PET-OMAD-S (machine-learned potential) run on hexagonal Cu6La2Sr [P6/mmm] (remark: doubtful: it relaxed to a cell whose proportions differ from the given one's by over 8%) finished: volume = 19.9 A^3/atom
PET-MAD-S 1.6 (machine-learned potential) run on orthorhombic ordered V2Al0.25Ga0.75 [Immm] finished: volume = 13.8 A^3/atom
DFT-r2SCAN run on trigonal Ag3Li2Lu [P-3m1] finished: volume = 18.3 A^3/atom
DFT-r2SCAN run on monoclinic BiMg2P3Sr4 [Cm] finished: volume = 29.1 A^3/atom
MACE-MPA-0 (machine-learned potential) run on triclinic Mo13W2 [P-1] finished: volume = 15.7 A^3/atom
DFT-r2SCAN run on tetragonal Ni4Zn [I4/m] finished: volume = 10.9 A^3/atom
DFT-PBEsol run on cubic Al4CuNi7Ti4 [P-43m] finished: volume = 12.5 A^3/atom
SG4 run on triclinic CuHLiPS4 [P1] finished: volume = 17.3 A^3/atom
MACE-MPA-0 (machine-learned potential) run on Mn3Ir [Fm-3m] finished: volume = 13.0 A^3/atom
DFT-HSE06 run on orthorhombic AgHfS4Sc [Imma] finished: volume = 21.9 A^3/atom
DFT-PBEsol run on tetragonal VW2 [I4/mmm] finished: volume = 14.7 A^3/atom
DFT-HSE06 run on orthorhombic C2Hf4Si [Cmcm] finished: volume = 15.5 A^3/atom
DFT-r2SCAN run on tetragonal BaGa2IrPt [P4/nmm] finished: volume = 20.5 A^3/atom
r²SCAN+D3(BJ) run on trigonal PdPt2Te6 [P-31m] finished: volume = 24.7 A^3/atom
HISS run on trigonal ordered Zr0.75Ti0.25Pd3 [P-3m1] finished: volume = 15.6 A^3/atom
PET-OMAD-S (machine-learned potential) run on HfTa3Pt4Si4 [Pm] finished: volume = 15.1 A^3/atom
DFT-PBEsol run on orthorhombic AuScY2 [Imm2] finished: volume = 24.8 A^3/atom
DFT-PBEsol run on monoclinic CsSeTeTi [Cc] finished: volume = 37.1 A^3/atom
DFT-HSE06 run on orthorhombic Ca2MnO3 [Immm] finished: volume = 12.8 A^3/atom
DFT (LDA) run on TiCoNi6 [P4/mmm] finished: volume = 10.5 A^3/atom
DFT-r2SCAN run on Zr3Ni4As2Sb2 [I-42m] finished: volume = 18.8 A^3/atom
DFT-r2SCAN run on tetragonal Ir8Ni [I4/mmm] finished: volume = 14.0 A^3/atom
DFT-PBEsol run on orthorhombic HfPd6Zn5 [Cmmm] finished: volume = 14.4 A^3/atom
DFT-r2SCAN run on Y4AuAl3 [P4/mmm] finished: volume = 23.4 A^3/atom